Simulation summary

MS2 gives a neutral Fe vacancy (V(Fe)) in BaFe₂Al₉ (P6/mmm) (cell size N_atoms = 24) a density of states within about 0.4 eV of the Fermi level of 0.367 states/eV per atom.

SevenNet-0 (machine-learned potential) predicts that a (010)-oriented surface of FeCoB₂ (Amm2) (8.6 Å thick film) has a surface energy of 2.34 J/m².

GGA-PBE gives a (112̄0)-oriented surface of ScAuGa (P6₃mc) (4.4 Å thick film) a work function of 4.18 eV.

LDA gives the (100) surface of HPbOBr (Pnma) (10.9 Å film) (remark: doubtful: the cell isn't fully relaxed) an electron affinity of 4.12 eV.

GGA-PBEsol gives a neutral Si-on-C antisite defect (Si(C)) (next to 4 V) in VSiC₂ (P3m1) (32-atom simulation cell, with respect to the elemental phases) (remark: doubtful: it includes the strain energy of another functional's geometry) a formation energy of 2.10 eV.

PBE+rVV10L predicts that the (101) surface of LaRu2P2 (I4/mmm) (3.8 Å film) has a density of states within about 0.2 eV of the Fermi level of 1.046 states/eV per atom.

r²SCAN predicts that a neutral Al vacancy (V(Al)) (next to 1 N) in In₂AlN₂P (Cm) (cell size N_atoms = 36) has a largest shift of a host atom of 0.632 Å.

GGA-PBE predicts that the (001) surface of Ru2Rh (Cmcm) (10.7 Å film) has a density of states within about 0.2 eV of the Fermi level of 1.334 states/eV per atom.

GGA-PBE predicts that a (112̄0)-oriented surface of Ga₂Al₃P₂As₃ (R3m) (7.9 Å thick film) has an ionization potential of 5.41 eV.

GGA-PBE predicts that the (10-10) surface of HfN (P63/mmc) (10.8 Å film) (remark: doubtful: it includes the strain energy of another functional's geometry) has a surface energy of 2.08 J/m².

r²SCAN gives Na incorporated on the K sublattice (Na(K)) (8-fold site) in K₃TaO₈ (I4̄2m) (1 out of 6) a calculated widest gap near the Fermi level of 3.866 eV and a calculated gap between filled and empty levels of 3.866 eV.

PBE+D3(BJ) gives Cl incorporated on the S sublattice (Cl(S)) (site 3 of 3) in Hf₂TiS₃Se₃ (P3m1) (1 out of 12) a lattice constant a of 3.601 Å, a lattice constant c of 17.58 Å, a mean distance from the doped site to its 3 nearest neighbours of 2.591 Å and a change in volume per atom of 0.672 %.